Calculated properties

According to r2SCAN, one additional Ar atom incorporated in an amorphous TiN matrix (in one cell, at the highest saddle of the easiest endless path, with nearby atoms N 2.36, N 2.37, Ti 2.37, Ti 2.39, Ti 2.48, N 2.55, N 2.60, Ti 2.72 Å away) (remark: a learned potential made the glass; no mode is imaginary here, as the unstable one also moves the host) has a vibrational frequency of Ar in the fixed host (lowest of three modes) of 172 cm⁻¹, a vibrational frequency of Ar in the fixed host (middle of three modes) of 323 cm⁻¹ and a vibrational frequency of Ar in the fixed host (highest of three modes) of 354 cm⁻¹.